Computed values

Crystal & Space group & System & Functional & Remark & Isotropic hyperfine parameter a(⁶⁹Ga) [MHz] & Dipolar hyperfine coupling T(⁶⁹Ga) (A∥ = A_iso + 2T) [MHz] \\
\hline
β-gallium sesquioxide & C2/m & Si(Ga)-O(i) complex, charge 0, spin 1/2, on the Ga site with 4 O at a mean 1.84 Å, about C1 symmetry, nucleus: Ga with 6 O at 1.93 to 2.10 Å, 2.49 Å from the atom with the most spin & r2SCAN on HSE06 geometries & this charge is never the stable one; the isotropic part lacks core polarization; in a test radical the isotropic part was over 25% off the all-electron value & -30.6 & -1.27 \\